crystal	symmetry	case	method	remark	result
Ir3TiLa2Si4	P-4m2, #115	V_Ir^0 defect (5-fold site), 30-atom cell	HISS	-	density of states within about 0.4 eV of the Fermi level 0.445 states/eV per atom
Ni4Pt7	P-1, #2	-	DFT-PBEsol	-	net moment 0.43 μB/atom
In2Al6As6BiSb	Cm, #8	-	DFT-r2SCAN	-	hole mass (harmonic mean over directions) 0.199 m_e; energy of mixing from InAl3As3Sb and InAl3As3Bi in the P3m1 structure 0.153 meV/atom
InSiTe3	P-31m	Tl substituting for Si, 25% Tl	HSE06+D3(BJ)	doubtful: a missing or small moment may come from starting with too little spin, or none	net spin moment of the cell 0.000 μB; largest spin moment on one atom 0.000 μB
Nb2Sn2Te5SSe2	Cm	-	HSE03	doubtful: it includes the strain energy of another functional's geometry	energy of mixing from NbSnS3Se and NbSnTe3Se in the Pm structure 8.234 meV/atom
Ga5Co2La	Immm, #71	-	SevenNet-l3i5 (machine-learned potential)	-	energy of formation -0.47 eV/atom
BiRh2MgO6	R3, #146	V_Rh^0 defect (site 1 of 2), 40-atom cell, from the pure elements	SevenNet-0 (machine-learned potential)	-	defect formation energy 1.95 eV
A15 PdV3	Pm-3n, #223	Si_V defect, 1 in 24	DFT-r2SCAN	-	lattice constant a 4.776 Å; mean distance from the doped site to its 14 nearest neighbours 2.775 Å; change in volume per atom -0.338 %
CrSeI	P21/m, #11	nanosheet, 1 layer	rVV10	-	cleavage energy 0.32 J/m2
In8N3P2As3	Pm, #6	Se_P defect (site 2 of 2), 1 in 4	DFT (LDA)	doubtful: it includes the strain energy of another functional's geometry	substitution energy -0.96 eV
GaSiO3	P-31m	(10-11) surface, 10.1 Å film	DFT-r2SCAN	-	surface energy 1.25 J/m2
Al2Ti	Pmmn, #59	-	TM	-	density of states within about 0.2 eV of the Fermi level 0.690 states/eV per atom
L12 Rh3Ta	Pm-3m, #221	Sn_Ta defect, 1 in 8	DFT-r2SCAN	-	density of states within about 0.4 eV of the Fermi level 0.602 states/eV per atom
MgAgCu2	-	(100) film, about 10 Å thick ({110} on the underlying tetragonal axes), with In for the outermost Ag	DFT-HSE06	-	density of states within about 0.2 eV of the Fermi level 0.243 states/eV per atom
ordered Hf0.5Zr0.5Se1.5Te0.5	P-3m1, #164	P_Se defect (site 1 of 3), 1 in 18	HSE06+D3(BJ)	-	density of states within about 0.4 eV of the Fermi level 0.123 states/eV per atom
Sc2TeSe	P-6m2	-	DFT-HSE06	doubtful: it includes the strain energy of another functional's geometry	energy of formation -1.52 eV/atom
Pt4YGe	-	(001) slab, about 14 Å thick (on the ordered crystal's own axes), with Sc for the outermost Y	WC	-	density of states within about 0.2 eV of the Fermi level 0.442 states/eV per atom
SbTe5	P2/m, #10	-	DFT-HSE06	-	density of states within about 0.4 eV of the Fermi level 0.367 states/eV per atom
BaRuPtO6	P312	(11-20) surface, 7.9 Å film	MACE-MPA-0 (machine-learned potential)	-	surface energy 0.70 J/m2
Sc3Si5	P31m	neutral Si interstitial, 24-atom cell, Sc-rich	r2SCAN+D3(BJ)	-	defect formation energy 3.09 eV
MgScZnIn	F-43m	(110) surface, 21.6 Å film	r2SCAN+SOC	doubtful	density of states within about 0.2 eV of the Fermi level 0.374 states/eV per atom
4H-SiC	-	W_Si defect (site 1 of 2), 1 in 16	PET-OMat-S (machine-learned potential)	-	substitution energy 3.77 eV
rock salt NdP	-	-	DFT-r2SCAN	-	net moment 1.50 μB/atom
CuAu5(010) surface	Amm2, #38	8.5 Å film	BEEF-vdW	-	work function 5.18 eV
Ni3Pt4Fe	P4mm, #99	-	DFT-PBEsol	-	density of states within about 0.4 eV of the Fermi level 1.228 states/eV per atom; spin polarisation near the Fermi level -33.42 %; largest spin moment on one atom 3.049 μB
Rh2NiAl4	R-3m	(0001) surface, 20.0 Å film	SevenNet-l3i5 (machine-learned potential)	-	surface energy 1.24 J/m2
Pd2NiTe2	Ibam	(010) surface, 11.3 Å film	DFT-r2SCAN	-	density of states within about 0.2 eV of the Fermi level 0.501 states/eV per atom
PdPt	P-6m2, #187	V_Pt^0 defect, 36-atom cell	optPBE-vdW	-	density of states within about 0.4 eV of the Fermi level 1.711 states/eV per atom
ordered In0.5Ga0.5S	P63mc, #186	V_Ga^0 defect, 32-atom cell, from the pure elements	DFT-r2SCAN	doubtful: it includes the strain energy of another functional's geometry	defect formation energy 2.78 eV
Y8Sb3PTe4	R-3m, #166	-	DFT-r2SCAN	-	lattice constant a 8.647 Å; lattice constant c 21.38 Å
Ga7Zn5La	C2, #5	-	HSE12s	doubtful	density of states within about 0.4 eV of the Fermi level 0.307 states/eV per atom
Mg6Pd2Cu	P-3m1	Fe substituting for Cu, 1 in 4	DFT-r2SCAN	-	density of states within about 0.4 eV of the Fermi level 0.352 states/eV per atom; spin polarisation near the Fermi level -9.51 %; net spin moment of the cell 2.772 μB; largest spin moment on one atom 2.968 μB